Calculated properties

According to r²SCAN, HfNi4Rh in #216 has an absorptive part of the interband relative permittivity at 0.5 eV of 94, an absorptive part of the interband relative permittivity at 0.75 eV of 92, an absorptive part of the interband relative permittivity at 1 eV of 62, an absorptive part of the interband relative permittivity at 1.25 eV of 45, an absorptive part of the interband relative permittivity at 1.5 eV of 35 and an absorptive part of the interband relative permittivity at 2 eV of 23. At the r²SCAN level, Cu8AgAl4 in Pmm2 shows an absorptive part of the interband relative permittivity at 3 eV of 12 and an absorptive part of the interband relative permittivity at 5 eV of 5.6. According to r²SCAN, CaSn4 in Imma has an absorptive part of the interband relative permittivity at 0.5 eV of 153, an absorptive part of the interband relative permittivity at 0.75 eV of 94, an absorptive part of the interband relative permittivity at 1 eV of 64, an absorptive part of the interband relative permittivity at 1.25 eV of 45, an absorptive part of the interband relative permittivity at 1.5 eV of 36 and an absorptive part of the interband relative permittivity at 2 eV of 24. According to r²SCAN, Ni12GaAs3 in #123 has an absorptive part of the interband relative permittivity at 3 eV of 9.6 and an absorptive part of the interband relative permittivity at 5 eV of 8.8. According to r²SCAN, CaIrZnGa in Cmc21 has an absorptive part of the interband relative permittivity at 3 eV of 9.6 and an absorptive part of the interband relative permittivity at 5 eV of 4.0. At the r²SCAN level, DyZnAl in P63/mmc shows an absorptive part of the interband relative permittivity at 3 eV of 13 and an absorptive part of the interband relative permittivity at 5 eV of 8.5. At the r²SCAN level, CuAu2Zn8 in #12 shows an absorptive part of the interband relative permittivity at 3 eV of 13 and an absorptive part of the interband relative permittivity at 5 eV of 3.7. At the r²SCAN level, TaAl3 (tantalum trialuminide) in #139 shows an absorptive part of the interband relative permittivity at 3 eV of 19 and an absorptive part of the interband relative permittivity at 5 eV of 15. According to r²SCAN, La5Ir3Ga2 in #199 has an absorptive part of the interband relative permittivity at 3 eV of 17 and an absorptive part of the interband relative permittivity at 5 eV of 11. According to r²SCAN, Sc5MgZn6 in #71 has an absorptive part of the interband relative permittivity at 3 eV of 12 and an absorptive part of the interband relative permittivity at 5 eV of 9.3. At the r²SCAN level, CrN (chromium nitride) in #109 shows an absorptive part of the interband relative permittivity at 0.5 eV of 65, an absorptive part of the interband relative permittivity at 0.75 eV of 52, an absorptive part of the interband relative permittivity at 1 eV of 47, an absorptive part of the interband relative permittivity at 1.25 eV of 31, an absorptive part of the interband relative permittivity at 1.5 eV of 25 and an absorptive part of the interband relative permittivity at 2 eV of 20. At the r²SCAN level, ScAu4Al3 in #166 shows an absorptive part of the interband relative permittivity at 3 eV of 15 and an absorptive part of the interband relative permittivity at 5 eV of 4.3.